Calculated properties

compound; symmetry; case; method; remark; result
cobalt disilicide; Fm-3m; free-standing 1.84 nm thick (111) film, atomic layers: 18, termination: Si on Co (both faces), unrelaxed first interlayer spacing: 0.77 Å, temperature: 300 K, current direction: [10-1]; PBEsol on rescaled r2SCAN geometries; not checked against measurements; "G_ball/W 19.3 G₀/nm; conductance per unit cross-section in the ballistic limit 0.812 ×10¹⁵ S/m²; ballistic conductance per unit area normalised by its bulk value 1.01; ratio of electrical conductivity to that of the bulk for a common constant relaxation time 0.752"
aluminum; Fm-3m; free-standing 2.96 nm thick (110) film, 21-layer slab at 300 K, current in the [1-10] direction; RPBE on rescaled r2SCAN geometries; not checked against measurements; "ballistic Landauer conductance per unit width at μ − EF = -0.2 eV 47.3 G₀/nm; ballistic Landauer conductance per unit width at μ − EF = -0.1 eV 49.0 G₀/nm; ballistic Landauer conductance per unit width at μ − EF = +0.1 eV 50.1 G₀/nm; ballistic Landauer conductance per unit width at μ − EF = +0.2 eV 51.0 G₀/nm"
molybdenum; Im-3m; free-standing 0.46 nm thick (111) film, 5-layer slab at 300 K, current in the [10-1] direction; RPBE on rescaled r2SCAN geometries; "not checked against measurements; very sensitive to the Fermi level"; "G_ball/W 1.62 G₀/nm; conductance per unit cross-section in the ballistic limit 0.274 ×10¹⁵ S/m²; ballistic conductance per unit area normalised by its bulk value 0.235; ratio of electrical conductivity to that of the bulk for a common constant relaxation time 0.0693"
rhodium; Fm-3m; free-standing 0.76 nm thick (100) film, 4 atomic planes, ordered array of 6.9 F adatoms per nm² on the upper surface, at 300 K, current flow in the [001] direction; PBEsol on rescaled r2SCAN geometries; "not checked against measurements; functionals differ widely on its moments"; "G_ball/W 15.2 G₀/nm; conductance per unit cross-section in the ballistic limit 1.55 ×10¹⁵ S/m²; ballistic conductance per unit area normalised by its bulk value 0.649; ratio of electrical conductivity to that of the bulk for a common constant relaxation time 0.374; ballistic conductance relative to the clean film along the same crystal direction 0.614"
molybdenum disilicide; I4/mmm; free-standing 0.68 nm thick (110) film, 3 atomic planes, ordered array of 5.6 O adatoms per nm² on the upper surface, at 300 K, current flow in the [1-10] direction; PBEsol on rescaled r2SCAN geometries; not checked against measurements; "G_ball/W 4.02 G₀/nm; conductance per unit cross-section in the ballistic limit 0.460 ×10¹⁵ S/m²; ballistic conductance per unit area normalised by its bulk value 3.78; ratio of electrical conductivity to that of the bulk for a common constant relaxation time 2.40; ballistic conductance relative to the clean film along the same crystal direction 0.706"
TiSi2; Fddd; free-standing 1.98 nm thick (111) film, with a the shortest axis and c the longest, 32 atomic layers, both faces Si-terminated and cut 0.28 Å above the next Si layer, 300 K, current along [1-10]; RPBE on rescaled r2SCAN geometries; "not checked against measurements; partly reconstructed from the ideal cut"; "ballistic Landauer conductance per unit width at μ − EF = -0.2 eV 12.9 G₀/nm; ballistic Landauer conductance per unit width at μ − EF = -0.1 eV 12.3 G₀/nm; ballistic Landauer conductance per unit width at μ − EF = +0.1 eV 9.75 G₀/nm; ballistic Landauer conductance per unit width at μ − EF = +0.2 eV 8.64 G₀/nm"
ruthenium aluminide; Pm-3m; free-standing 1.9 nm thick (110) film, 9 atomic planes, ordered array of 7.9 N adatoms per nm² on the upper surface, at 300 K, current flow in the [1-10] direction; r2SCAN; not checked against measurements; "ballistic Landauer conductance per unit width at μ − EF = -0.2 eV 19.8 G₀/nm; ballistic Landauer conductance per unit width at μ − EF = -0.1 eV 19.6 G₀/nm; ballistic Landauer conductance per unit width at μ − EF = +0.1 eV 15.7 G₀/nm; ballistic Landauer conductance per unit width at μ − EF = +0.2 eV 13.2 G₀/nm"
Nb; Im-3m; free-standing 1.17 nm thick (110) film, 5 atomic layers, 300 K, current along [001]; r2SCAN; not checked against measurements; "G_ball/W 24.8 G₀/nm; conductance per unit cross-section in the ballistic limit 1.64 ×10¹⁵ S/m²; ballistic conductance per unit area normalised by its bulk value 0.859; ratio of electrical conductivity to that of the bulk for a common constant relaxation time 0.801"